First-principles data

Al2Hg2Sr (space group Fmmm, No. 69) was studied in DFT-r2SCAN, where its mean density of states in a window of roughly ±0.4 eV centred on EF equals 0.358 states/eV per atom and its Γ-point frequency of the computational cell's topmost phonon branch equals 239.4 cm^-1.
GaAgTi (space group Amm2, No. 38) was studied in DFT (LDA), where its mean density of states in a window of roughly ±0.4 eV centred on EF equals 0.746 states/eV per atom.
Ti4AsPS4 (space group P2/m, No. 10) was studied in r2SCAN+rVV10, where its mean density of states in a window of roughly ±0.4 eV centred on EF equals 0.522 states/eV per atom.
Ag5Sn (space group P2/m) was studied in HISS, where its mean density of states in a window of roughly ±0.4 eV centred on EF equals 0.245 states/eV per atom.
Within r2SCAN+rVV10, Ni8LiCu3 (space group P-3m1) is found to have a mean density of states in a window of roughly ±0.4 eV centred on EF of 0.912 states/eV per atom, a spin polarisation of the electronic states near the Fermi level of -65.26 %, a largest local spin magnetic moment μ_spin of 0.675 μ_B and a mixing enthalpy with respect to P-3m1 Ni2Cu and P-3m1 Ni2Li of -15.95 meV/atom.
Within vdW-DF3-opt1, WNb3 (space group Pm-3n, No. 223) is found to have a mean density of states in a window of roughly ±0.4 eV centred on EF of 1.221 states/eV per atom.
Within DFT-PBEsol, Ga5Sb3N6As2 (space group P3m1, No. 156) (using the Ga5Al3N6As2 cell parameters) is found to have a mean density of states in a window of roughly ±0.4 eV centred on EF of 0.182 states/eV per atom.
Ir6TiHfSc4 (space group C2/m, No. 12) was studied in rev-vdW-DF2, where its mean density of states in a window of roughly ±0.4 eV centred on EF equals 0.513 states/eV per atom.
Ta4Zr3HfN4 (space group I4mm, No. 107) was studied in DFT (LDA), where its mean density of states in a window of roughly ±0.4 eV centred on EF equals 0.451 states/eV per atom.
Ir3CoNb2 (space group C2/m, No. 12) was studied in DFT-PBEsol, where its mean density of states in a window of roughly ±0.4 eV centred on EF equals 1.293 states/eV per atom, its spin polarisation of the electronic states near the Fermi level equals -7.27 %, its Γ-point frequency of the computational cell's topmost phonon branch equals 344.4 cm^-1 and its largest local spin magnetic moment μ_spin equals 0.566 μ_B.
Pd8Pt2NbTa (space group C2/m, No. 12) was studied in mBEEF, where its mean density of states in a window of roughly ±0.4 eV centred on EF equals 0.638 states/eV per atom.
AlB2-type yttrium diboride was studied in DFT-r2SCAN, where its mean density of states in a window of roughly ±0.4 eV centred on EF equals 0.296 states/eV per atom, its orientationally averaged unscreened plasma frequency equals 5.212 eV, its Drude plasma frequency for light polarized in the basal plane equals 5.402 eV, its bare c-axis plasma frequency ωp,c equals 4.807 eV, its direction-averaged ρλ equals 12.23 10⁻¹⁶ Ω m² and its resistivity–mean free path product in the basal plane equals 11.19 10⁻¹⁶ Ω m².
Zr8TaW (space group P-1) was studied in DFT-r2SCAN, where its mean density of states in a window of roughly ±0.4 eV centred on EF equals 1.290 states/eV per atom, its shear modulus (VRH average) equals 33.92 GPa, its Young's modulus E in the Hill approximation equals 91.26 GPa, its Γ-point frequency of the computational cell's topmost phonon branch equals 186.3 cm^-1, its VRH Poisson's ratio equals 0.345 and its longitudinal sound velocity vl (polycrystalline) equals 4.157 km s⁻¹.
germanium monotelluride (space group R-3m, No. 166) was studied in r2SCAN+rVV10, where its mean density of states in a window of roughly ±0.4 eV centred on EF equals 0.110 states/eV per atom and its structural energy difference relative to the R3m form equals -20.96 meV/atom.
RhMnCaAs2 (space group F222, No. 22) was studied in DFT-r2SCAN, where its mean density of states in a window of roughly ±0.4 eV centred on EF equals 0.529 states/eV per atom and its Γ-point frequency of the computational cell's topmost phonon branch equals 291.6 cm^-1.
Within optB86b-vdW, Ni2MnSc (space group P4/mmm, No. 123) is found to have a mean density of states in a window of roughly ±0.4 eV centred on EF of 0.719 states/eV per atom, a spin polarisation of the electronic states near the Fermi level of -54.57 % and a largest local spin magnetic moment μ_spin of 3.424 μ_B.
Within DFT-HSE06, Cu4CdSrO6 (space group Pmm2, No. 25) ((001) biaxial strain, ε∥ = +3.6%, ε⊥ = 0) is found to have a mean density of states in a window of roughly ±0.4 eV centred on EF of 0.232 states/eV per atom, an energy relative to the unstrained structure of 28.76 meV/atom and an average of the two in-plane principal stresses (tension taken as positive) of 9.605 GPa.
Within r2SCAN+rVV10, Ge3Bi2SeTe5 (space group R3m, No. 160) is found to have a mean density of states in a window of roughly ±0.4 eV centred on EF of 0.259 states/eV per atom.
IrCo3La4Ge4 (space group I-42m, No. 121) was studied in BEEF-vdW, where its mean density of states in a window of roughly ±0.4 eV centred on EF equals 0.756 states/eV per atom, its spin polarisation of the electronic states near the Fermi level equals 11.23 % and its largest local spin magnetic moment μ_spin equals 0.686 μ_B.
Within DFT-PBEsol, PbSnHf4As6 (space group I-42m, No. 121) is found to have a mean density of states in a window of roughly ±0.4 eV centred on EF of 0.394 states/eV per atom.
CoFe2Rh6Zr3 (space group C2/m, No. 12) was studied in BEEF-vdW (remark: not the ground state), where its mean density of states in a window of roughly ±0.4 eV centred on EF equals 1.028 states/eV per atom, its spin polarisation of the electronic states near the Fermi level equals -45.80 % and its largest local spin magnetic moment μ_spin equals 2.949 μ_B.
Within DFT-HSE06, Cu4Pd3Zn (space group Im-3m, No. 229) is found to have a mean density of states in a window of roughly ±0.4 eV centred on EF of 0.229 states/eV per atom and a Γ-point frequency of the computational cell's topmost phonon branch of 238.1 cm^-1.
Within DFT-HSE06, Ba3SrGa4Si4 (space group P-6m2) is found to have a mean density of states in a window of roughly ±0.4 eV centred on EF of 0.356 states/eV per atom, a shear modulus (VRH average) of 42.81 GPa, a Young's modulus E in the Hill approximation of 101.6 GPa, an elastic constant C11 of 129.9 GPa, an elastic constant C12 of 32.39 GPa and an elastic constant C13 of 22.27 GPa.
Within DFT-HSE06, In2Ga5N4As3 (space group Cm) is found to have a mean density of states in a window of roughly ±0.4 eV centred on EF of 0.041 states/eV per atom.